Computed values

hexagonal MgCuP (#194) by PBEsol => formation energy -0.42 eV/atom
orthorhombic MgPb₂S₃ (#71) by r2SCAN+rVV10 => mean electron effective mass 0.26 m_e
monoclinic LaTaO₄ (#14) by PBEsol => theoretical smallest direct gap 3.521 eV
orthorhombic In₂Ga₃As₂Sb₃ (#44) by PET-OMAD-S+D3(BJ) (machine-learned potential) => shear modulus (Hill average) 24.69 GPa, Young's modulus (Hill average) 64.47 GPa, Poisson's ratio (Hill average) 0.305, Vickers hardness (empirical estimate) 3.729 GPa, longitudinal speed of sound in a polycrystal 3.907 km/s, transverse speed of sound in a polycrystal 2.067 km/s